Computed values

* zinc blende CdS, phosphorus interstitial: r²SCAN (remark: the spin is unsure; a lower state may be missing) unpaired electrons (charge +3) 0.0, unpaired electrons (charge +2) 1, unpaired electrons (charge +1) 0.0, unpaired electrons (charge 0) 1, unpaired electrons (charge -1) 0.0, local moment on the P atom (charge +2, in its PAW sphere) 0.30 μB
* rhombohedral ZnInGaO₄ in R3m, rhodium atom occupying an indium lattice site: r²SCAN (remark: the spin is unsure) unpaired electrons (charge +2) 2, unpaired electrons (charge +1) 1, unpaired electrons (charge 0) 0.0, local moment on the Rh atom (charge +2, in its PAW sphere) 1.16 μB, local moment on the Rh atom (charge +1, in its PAW sphere) 0.73 μB
* AlAs, lead atom occupying an aluminum lattice site: r²SCAN unpaired electrons (charge +1) 0.0, unpaired electrons (charge 0) 1
* wurtzite ZnO in P63mc, Sb on Zn's site: r²SCAN unpaired electrons (charge +3) 0.0, unpaired electrons (charge +2) 1, unpaired electrons (charge +1) 0.0, local moment on the Sb atom (charge +2, in its PAW sphere) 0.14 μB
* cubic Cu₂O in Pn-3m, cobalt atom occupying a copper lattice site: r²SCAN unpaired electrons (charge +1) 3, unpaired electrons (charge 0) 2, local moment on the Co atom (charge +1, in its PAW sphere) 2.29 μB, local moment on the Co atom (charge 0, in its PAW sphere) 1.99 μB
* GaAs, manganese atom occupying a gallium lattice site: r²SCAN unpaired electrons (charge 0) 4, unpaired electrons (charge -1) 5, local moment on the Mn atom (charge 0, in its PAW sphere) 4.04 μB, local moment on the Mn atom (charge -1, in its PAW sphere) 4.20 μB
* diamond (C), substitutional bismuth: r²SCAN unpaired electrons (charge +1) 0.0, unpaired electrons (charge 0) 1, unpaired electrons (charge -1) 0.0, local moment on the Bi atom (charge 0, in its PAW sphere) 0.06 μB
* MgO, platinum atom occupying a magnesium lattice site: r²SCAN (remark: the spin is unsure) unpaired electrons (charge +2) 0.0, unpaired electrons (charge +1) 1, unpaired electrons (charge 0) 2, unpaired electrons (charge -1) 1, unpaired electrons (charge -2) 0.0, local moment on the Pt atom (charge +1, in its PAW sphere) 0.60 μB
* CuAu-ordered GaAlAs₂, hafnium atom occupying a gallium lattice site, ordered alloy: r²SCAN unpaired electrons (charge +1) 0.0, unpaired electrons (charge 0) 1, local moment on the Hf atom (charge 0, in its PAW sphere) 0.44 μB
* GaSb, titanium interstitial: r2SCAN+rVV10 (remark: the spin is unsure; a lower state may be missing) unpaired electrons (charge +2) 2, unpaired electrons (charge +1) 3, local moment on the Ti atom (charge +2, in its PAW sphere) 1.46 μB, local moment on the Ti atom (charge +1, in its PAW sphere) 1.76 μB
* anatase TiO₂, tin atom occupying a titanium lattice site: r²SCAN unpaired electrons (charge +2) 0.0, unpaired electrons (charge +1) 1, unpaired electrons (charge 0) 0.0
* 3C-SiC in F-43m, arsenic interstitial: r²SCAN (remark: the spin is unsure; a lower state may be missing; the guest may have taken a host atom's site) unpaired electrons (charge +5) 0.0, unpaired electrons (charge +2) 1, unpaired electrons (charge +1) 2, local moment on the As atom (charge +2, in its PAW sphere) 0.00 μB, local moment on the As atom (charge +1, in its PAW sphere) 0.01 μB
* zinc-blende InP in F-43m, Nb on In's site: r2SCAN+rVV10 (remark: the spin is unsure) unpaired electrons (charge +2) 0.0, unpaired electrons (charge +1) 1, unpaired electrons (charge 0) 2, local moment on the Nb atom (charge +1, in its PAW sphere) 0.67 μB, local moment on the Nb atom (charge 0, in its PAW sphere) 1.23 μB
* alpha-AlF₃, molybdenum atom occupying an aluminum lattice site: r²SCAN (remark: the spin is unsure) unpaired electrons (charge +3) 0.0, unpaired electrons (charge +2) 1, unpaired electrons (charge +1) 2, unpaired electrons (charge 0) 3, unpaired electrons (charge -1) 2, local moment on the Mo atom (charge +2, in its PAW sphere) 0.85 μB
* YAG (Y3Al5O12) in Ia-3d, Sb on Y's site: r²SCAN unpaired electrons (charge +2) 0.0, unpaired electrons (charge +1) 1, unpaired electrons (charge 0) 0.0, local moment on the Sb atom (charge +1, in its PAW sphere) 0.28 μB
* α-Al2O3 in R-3c, interstitial Mn: r²SCAN (remark: a lower state may be missing) unpaired electrons (charge +4) 3, unpaired electrons (charge +3) 2, unpaired electrons (charge +2) 1, unpaired electrons (charge +1) 0.0, unpaired electrons (charge 0) 1, local moment on the Mn atom (charge +4, in its PAW sphere) 2.69 μB
* bixbyite In₂O₃ in Ia-3, manganese atom occupying an indium lattice site, Wyckoff 24d, CN = 6 (O), d_avg = 2.19 Å: r²SCAN (remark: a lower state may be missing) unpaired electrons (charge +1) 3, unpaired electrons (charge 0) 4, local moment on the Mn atom (charge +1, in its PAW sphere) 2.96 μB, local moment on the Mn atom (charge 0, in its PAW sphere) 3.76 μB
* 3R-MoS₂ in R3m, phosphorus atom occupying a molybdenum lattice site: r2SCAN+rVV10 unpaired electrons (charge 0) 1, unpaired electrons (charge -1) 0.0, local moment on the P atom (charge 0, in its PAW sphere) 0.01 μB
* alpha-quartz GeO2 in P3121, Y on Ge's site: r²SCAN (remark: the spin is unsure) unpaired electrons (charge +3) 2, unpaired electrons (charge +1) 0.0, unpaired electrons (charge 0) 1, unpaired electrons (charge -1) 0.0, local moment on the Y atom (charge +3, in its PAW sphere) 0.01 μB
* B-Ta₂O₅, nitrogen interstitial: r²SCAN (remark: the spin is unsure; a lower state may be missing) unpaired electrons (charge +3) 0.0, unpaired electrons (charge +1) 0.0, unpaired electrons (charge 0) 1, unpaired electrons (charge -1) 0.0, unpaired electrons (charge -3) 0.0
* trigonal YOF, silicon atom occupying a fluorine lattice site: r²SCAN unpaired electrons (charge -3) 0.0, unpaired electrons (charge -4) 1
* low quartz (SiO₂), sodium interstitial: r²SCAN (remark: a lower state may be missing) unpaired electrons (charge +1) 0.0, unpaired electrons (charge 0) 1
* bixbyite Dy₂O₃, carbon atom occupying an oxygen lattice site: r²SCAN (remark: the spin is unsure) unpaired electrons (charge +4) 0.0, unpaired electrons (charge +3) 1, unpaired electrons (charge +2) 2, unpaired electrons (charge 0) 2, unpaired electrons (charge -1) 1, unpaired electrons (charge -2) 0.0
* tetragonal BaTiO₃, silicon atom occupying a titanium lattice site: r²SCAN (remark: the perfect host is probably unstable at 0 K) unpaired electrons (charge +2) 0.0, unpaired electrons (charge +1) 1, unpaired electrons (charge 0) 0.0